According to LAK on r²SCAN geometries, a Zn atom (bonded to 4 O; 3.64 Å from the defect) at an O vacancy (charge +2; the missing O was bonded to 1 In, 1 Ga and 2 Zn; nearest metals Zn at 2.0 Å, Zn at 2.3 Å, In at 2.6 Å, Ga at 2.6 Å and In at 3.3 Å) in amorphous InGaZnO_x (In/Ga/Zn molar ratio 3/1/2) (remark: such values missed their lab check; a learned potential made the glass) has a C_Q (e²qQ/h) of ⁶⁷Zn of -6.1 MHz.
According to r²SCAN+rVV10, cation-codoped polar orthorhombic ZrO2 containing Sc (3.12% of cation sites) and Nb (3.12% of cation sites) (stress-free, one quasi-random Zr30ScNbO64 cell) has a unit-cell volume per cation site of 33.77 Å^3 and an average polar anion displacement relative to the fluorite structure of 0.287 Å.
According to r²SCAN ΔSCF on r²SCAN+rVV10 geometries, a Cl atom (bonded to 3 Ir of the surface) of reacted InCl3 (split into Cl2In (on Ir) and Cl (on Ir)) on clean Ir(111) (coverage 0.98 per nm²) (remark: its lab check passed, but had no case like this; other products may be lower) has an EB(Cl 2p3/2) (EF = 0, calibrated to one experimental line) of 198.73 eV.
According to HSE06, diffusion of interstitial Ag in monoclinic zirconium dioxide in P21/c, #14 (path: the lowest for long-range travel, charge +1) (remark: a rival form or path lies close; not checked against measurements) has a ΔP_min, lowest principal value of the transition-state elastic dipole tensor less the orientational average of the ground-state one (P > 0 for expansion) of 1.0 eV, an intermediate principal component of the activation elastic dipole, saddle point minus orientation-averaged ground state (positive if it expands the crystal) of 9.9 eV and a largest eigenvalue of ΔPij = Pij(saddle) − ⟨Pij(ground state)⟩ averaged over orientations (positive for lattice expansion) of 15.8 eV.
According to r²SCAN on r²SCAN+rVV10 geometries, a surface O atom (bonded to H and 2 Al, and to Zr of the adsorbate; level with the adsorbate-free surface's top heavy atom) beside the adsorbed product of the step O-H* + O-Zr(NMe2)3* → (O)2Zr(NMe2)2* + HNMe2 (earlier: Zr(NMe2)4 binds at O-H and loses NMe2 as HNMe2) on hydroxyl-covered (0001) face of alpha-Al2O3 bearing 15.3 bridged OH groups per square nanometre (coverage 0.73 per nm²) (remark: the product may have lower forms) has a net Bader charge of the oxygen atom in the ground state of -1.49 e and a QTAIM charge of O in the presence of the core hole, including the hole's charge of -0.93 e.
According to LAK on r²SCAN geometries, an In atom (bonded to 5 O at 2.04 to 2.21 Å) in low-density non-crystalline InGaZnO4 (mass density 5.53 g/cm³) (defect-free, quenched sample 7) (remark: such values missed their lab check, which had only other elements; a learned potential made the glass) has a ¹¹⁵In quadrupole coupling C_Q (eQV_zz/h) of 257 MHz.
At the PBEsol level, silicon atoms randomly occupying tantalum lattice sites in TaN (tantalum nitride) in P-6m2, #187 (11.8 per 100 lattice sites, or 24% of the Ta sites) (remark: many defects may have changed form on relaxing) shows a typical nearest-neighbor distance d(Si–Si) of 2.75 Å, a typical nearest-neighbor distance from Si to Ta of 2.62 Å, a typical nearest-neighbor distance from Si to N of 1.84 Å, a typical nearest-neighbor distance d(Ta–Ta) of 2.86 Å, a typical nearest-neighbor distance from Ta to N of 2.13 Å and a typical nearest-neighbor distance d(N–N) of 2.76 Å.
According to r2SCAN, a defect pair of a Mg-for-Hf substitution and a C-for-O substitution (Mg_{Hf}–C_{O}) in baddeleyite-type hafnia (charge 0, at a 3-fold site of O, C1 symmetry, atom: the defect's C, with 1 O, 3 Hf and 1 Mg as neighbours) has an on-site force constant along the stiffest axis (all other atoms fixed) of 41.9 eV/Å², a middle eigenvalue of the on-site force-constant matrix with all other atoms held fixed of 8.92 eV/Å² and a self-force constant along the softest principal axis with the rest of the lattice frozen of 5.24 eV/Å².
According to r²SCAN+rVV10, Ru(EtCp)2 adsorbed on Mo(110), with half a layer of O in threefold hollows (2×1) (coverage 0.89 per nm², intact) (remark: not checked against measurements) has a binding energy to the surface (negative if bound) of -1.11 eV.
At the HSE06 on r²SCAN geometries level, an O atom (bonded to 3 In and 1 Zn; 2.77 Å from the defect) at interstitial H (charge +1; as a hydroxyl; nearest metals Zn at 2.4 Å, Zn at 2.5 Å, Zn at 2.5 Å, Zn at 2.5 Å and In at 2.6 Å) in amorphous indium zinc oxide with an atomic In:Zn ratio of 1:3 (remark: such values missed their lab check; a learned potential made the glass) shows a ¹⁷O quadrupolar coupling constant C_Q of -2.35 MHz.
According to PBE0-D3(BJ)//ωB97X-D3(BJ), the dissociative (e,2e) ionization of gas-phase AlO(OH) to OH⁺ and neutral AlO (remark: not checked against measurements) has a thermochemical reaction threshold ΔE(0 K) of 17.53 eV.
At the r2SCAN level, the antipolar Pbca phase of Hf0.5Zr0.5O2 with Ca substituted on 3.12% of the cation sites and 1.56% of the O sites vacant for charge compensation (clamped to the polar phase's (111) plane at 0% biaxial strain, in its own lowest orientation, one quasi-random Zr16Hf15CaO63 cell) (remark: not checked against measurements) shows a ΔE vs. polar Pca21 film of -10.6 meV per formula unit.
At the HSE06 ΔSCF on r²SCAN+rVV10 geometries level, an N atom (in C6H23HfN6Ti; bonded to 2 C and Ti; one of 3 alike) of the adsorbed product of the step Hf-N-H* + Ti(NMe2)4 → Hf-N-Ti(NMe2)3* + HNMe2 (earlier: HfCl4 binds at N-H and loses Cl as HCl, then NH3 replaces the grafted group's Cl with NH2, releasing HCl (three times)) on NH2/NH-terminated β-Si3N4(0001) with 6.0 NH2 nm⁻² and 6.0 NH nm⁻² (coverage 0.67 per nm²) (remark: its lab check passed, but had no case like this; the product may have lower forms) shows a N 1s core-level binding energy (CLBE, from the surface's pre-adsorption vacuum level, aligned to one measured peak) of 401.00 eV and a ΔBE(N 1s) vs. the substrate peak of 0.57 eV.
According to ωB97M-V//PBE0-D3(BJ), the gas-phase reaction MoCl3(NH2)2 → MoCl2(NH2)2 + Cl has a BDE at 298 K of 271.1 kJ mol⁻¹, a G(products) − G(reactants) at 298 K and 1 bar of 224 kJ mol⁻¹, a G(products) − G(reactants) at 500 K and 1 bar of 193 kJ mol⁻¹ and a G(products) − G(reactants) at 700 K and 1 bar of 161 kJ mol⁻¹.
At the PBEsol (partly with r²SCAN force constants) + T-matrix and Boltzmann transport level, a Ta-for-C substitution (Ta_{C}) in 3C-silicon carbide in F-43m, #216 (charge +3, Ta relaxed off the site, like an interstitial beside a vacancy, no free-carrier scattering) (remark: the same calculation in r2SCAN missed its lab check on dopants that give free carriers; the defect's scattering is probably a little low; may not be converged in the phonon mesh) shows a lattice heat conductivity for 1 × 10¹⁷ defects per cubic centimetre at room temperature of 475 W m⁻¹ K⁻¹, a κ_lat(300 K) at a defect concentration of 1×10¹⁸ cm⁻³ of 426 W m⁻¹ K⁻¹, a phonon thermal conductivity at room temperature and a defect density of 1 × 10¹⁹ cm⁻³ of 278 W m⁻¹ K⁻¹ and a κph (T = 300 K, N_def = 1 × 10²⁰ cm⁻³) of 104 W m⁻¹ K⁻¹.
At the r²SCAN + defect scattering theory level, a Ni-for-Si substitution (Ni_{Si}) in WSi2 (tungsten disilicide) in I4/mmm, #139 (remark: not checked against measurements; only the initial slope, as a whole at.% may add far less; may not be converged with the cell's size; spin-orbit coupling would change it) shows a Tr(Δρ0)/(3c) (c → 0) of 157 μΩ cm per at.%, an a-axis residual resistivity per atomic percent in the dilute limit of 188 μΩ cm per at.% and a c-axis residual resistivity per atomic percent in the dilute limit of 96.0 μΩ cm per at.%.
At the scalar-relativistic r²SCAN level, a two-atom system of uncharged Y and Pb in free space (lowest electronic state found) shows an energy of the highest occupied orbital at an internuclear distance of 0.8 Å of -3.95 eV, an energy of the highest occupied orbital at an internuclear distance of 0.9 Å of -3.84 eV, an energy of the highest occupied orbital at an internuclear distance of 1 Å of -3.94 eV, an energy of the highest occupied orbital at an internuclear distance of 1.1 Å of -3.99 eV, an energy of the highest occupied orbital at an internuclear distance of 1.2 Å of -3.90 eV and an energy of the highest occupied orbital at an internuclear distance of 1.3 Å of -3.66 eV.
According to PBE0-D3(BJ), gaseous YCl3(C2H4) has a molecular dipole moment of 3.81 D, an E(HOMO) of -8.78 eV, a calculated HOMO/LUMO gap, ΔEH-L of 6.11 eV, a zero-point energy (ZPE) of 146.6 kJ mol⁻¹, a S°(298 K) of 437 J/(mol K) and an ω of the strongest IR band (harmonic) of 371 cm⁻¹.
At the r²SCAN+rVV10 level, the etch step (*O)2Si(OH)2 + H2O(g) + H2O(g) → (*O)Si(OH)3 + *OH + H2O(g) (H2O breaking the Si-O back bond, with a second H2O as the proton's relay; once the site has reacted with 1 H2O) on hydroxylated α-cristobalite SiO2(101) with 4.9 single silanols per nm² (1.63 nm² cell) (remark: this method missed its lab check on barriers; a higher saddle may lie on the way) shows a ΔE‡ relative to the adsorbed state of 1.24 eV, an ETS relative to the separated reactants of -0.20 eV and a reverse barrier from the adsorbed products of 0.69 eV.
According to rev-vdW-DF2, the (111) surface of Rh in Fm-3m (remark: not checked against measurements) has a surface energy of 2.42 J m-2.
According to optB88-vdW//rev-vdW-DF2, cyclo[CH(CH2CH3)CH2CH2CH2CH2]* → cyclo[C(CH2CH3)CH2CH2CH2CH2]* + H* on Ni-terminated δ-Ni2Si(100) (axes b < a < c) (remark: not checked against measurements) has a reaction energy E_rxn, non-interacting separate adsorbates of 0.56 eV.
According to r²SCAN on HSE06 geometries, a Cr-for-Ga substitution (Cr_{Ga}) in GaN (gallium nitride) (charge 0, spin 3/2, about C1 symmetry, nucleus: Ga with 4 N at 1.92 to 1.95 Å, 3.23 Å from the atom with the most spin) has a nuclear quadrupole coupling constant (NQCC) of gallium-69 of 3.15 MHz and an integrated spin magnetization in the atom's Voronoi volume of 0.016 electrons.
According to PBE0-D3(BJ)//ωB97X-D3(BJ), gaseous VBr2 (name: vanadium dibromide) (remark: not checked against measurements) has a vertical ionization potential of 9.14 eV, an adiabatic ionisation energy of 8.84 eV, an electron affinity (vertical) of 1.69 eV, an adiabatic electron affinity of 1.82 eV and a VDE (anion) of 2.04 eV.
At the r²SCAN+rVV10 level, the reaction Si-Si + NH3 → Si-NH2 + H-Si of one molecule with one Si-Si bond in amorphous SiC:H with a hydrogen content of 42 at.% (simulation cell Si40C44H60) (at one 2.47 Å bond picked for a low transition state, with the attacked Si bonded to 3 C and 1 Si, and the leaving Si to 3 C and 1 Si at angles of 101°, 110° and 119° to the bond, in the product) (remark: the glass is a bond-switching model) shows an attacked-Si Bader charge of 2.83 e, a partial charge (Bader) on the leaving Si of 2.70 e, a net Bader charge on the reacting molecule's N of -1.61 e and a transferred-H Bader charge of -0.69 e.